DFT results

Q: What does HSE06-D3(BJ)//r²SCAN+rVV10 give for the reaction Zr(HCOO)* + F* + HCOOH(g) → Zr(HCOO)2* + HF(g) at a top Zr atom (originally bonded to 6 F; already out on the surface, 6.4 Å from its lattice site) on fluorinated monoclinic ZrO2(-111), with 18.0 F per nm² (in a rebuilt form of the surface, 1.33 nm² cell) (remark: not checked against measurements; includes a rearrangement of the surface; the surface has many rebuilt forms, and lower ones may exist; the surface is metastable, as it has a lower form)?
A: The reaction energy of the ligand's uptake is -0.34 eV.

Q: What does r²SCAN+rVV10 give for the reaction Ni* + F* + H(Me2amd)(g) → Ni(Me2amd)* + HF(g) (Me2amd = N,N'-dimethylacetamidinate) at a top Ni atom (originally bonded to 5 F) on (110) NiF2 (cell area 1.20 nm²) (remark: not checked against measurements)?
A: The reaction energy of the ligand's uptake is -0.93 eV.

Task: estimate the HSE06-D3(BJ)//r²SCAN+rVV10 result for the reaction Mn* + Cl* + H2O(g) → Mn(OH)* + HCl(g) at a top Mn atom (originally bonded to 5 Cl) on MnCl2(10-14) (1.58 nm² cell) (remark: not checked against measurements).
Answer: reaction energy of the ligand's uptake 0.46 eV

Task: estimate the RPBE//r²SCAN+rVV10 result for the reaction Zr(py)* + pyridine(g) → Zr(py)2* (py = pyridine) at a top Zr atom (originally bonded to 6 F) on amorphous ZrF4 (1.39 nm² cell) (remark: not checked against measurements; one site of one small amorphous model).
Answer: reaction energy of the ligand's uptake -0.41 eV

Task: estimate the r²SCAN+rVV10 result for the reaction Ni* + Cl* + HBr(g) → NiBr* + HCl(g) at the added Ni atom (originally bonded to 4 Cl) on (10-14) NiCl2 with one additional NiCl2 unit (cell area 1.44 nm²) (remark: not checked against measurements).
Answer: reaction energy of the ligand's uptake -0.19 eV

Q: What does HSE06-D3(BJ)//r²SCAN+rVV10 give for the reaction Hf(OCH3)2* + F* + CH3OH(g) → Hf(OCH3)3* + HF(g) at a top Hf atom (originally bonded to 6 F) on (-111) HfF4 (cell area 1.78 nm²) (remark: not checked against measurements; a state may be metastable)?
A: The reaction energy of the ligand's uptake is 0.23 eV.

Q: What does rev-vdW-DF2//r²SCAN+rVV10 give for the reaction La* + NMe3(g) → La(NMe3)* at a top La atom (originally bonded to 8 Cl) on (10-10) LaCl3 (cell area 1.96 nm²) (remark: not checked against measurements)?
A: The reaction energy of the ligand's uptake is -0.91 eV.

Q: What does RPBE//r²SCAN+rVV10 give for the reaction Ga* + Cl* + CH3OH(g) → Ga(OCH3)* + HCl(g) at a top Ga atom (originally bonded to 3 N and 2 Cl) on GaN(0001), with three Cl for every four top Ga atoms (1.05 nm² cell) (remark: not checked against measurements; the polar slab has an unscreened field)?
A: The reaction energy of the ligand's uptake is 0.25 eV.